DFT results

1. orthorhombic WSSe (Pmma), two-dimensional crystal, 2-layer: rev-vdW-DF2 mean electron effective mass 0.43 electron masses
2. trigonal NbHg2F6 (P-31m), (10-10) slab, film thickness 8.7 Å: r2SCAN surface energy 0.24 J/m²
3. Pd2Cr2C, (10-11) thin film, about 7 Å thick, orientation given in the ordered crystal's axes, with iron in place of the outermost chromium: HSEsol computed band gap 0.00 eV
4. cubic IrO2 (Pa-3), O-site Si (SiO), 1 out of 32: PBEsol substitution energy 2.39 eV
5. rhombohedral Ga2Fe3 (R-3m), (10-11) slab, film thickness 4.2 Å: PBEsol surface energy 1.93 J/m²
6. hexagonal AuSrAs (P-6m2), (11-20) slab, film thickness 8.8 Å: HSE06 computed band gap 0.38 eV
7. tetragonal Mg2KRbH6 (P4/mmm), neutral missing K atom (VK), simulation box of 40 atoms: OFR2 computed widest gap near the Fermi level 2.782 eV, computed gap between filled and empty levels 0.000 eV
8. cubic GaNb6Ge (Pm-3): MS-PBEl density of states within about 0.4 eV of the Fermi level 1.133 states/eV per atom, energy of mixing from Nb3Ge and Nb3Ga in the Pm-3n structure -0.672 meV/atom
9. AgSbSe (Pnma), (010) surface, 8.6 Å film: LDA work function 5.02 eV
10. GaAl2As3 (P63mc), (10-10) surface, 3.5 Å film: PBEsol+D3(BJ) electron affinity 3.34 eV
11. TiAu2 (I4/mmm), Rh substituting for Ti, 1 in 9: PBEsol substitution energy 2.13 eV
12. trigonal WMn2Ba3O9 (P-3m1), Mn-site Pt (PtMn), 1 out of 4: LDA net spin moment of the cell 13 μB, largest spin moment on one atom 3.960 μB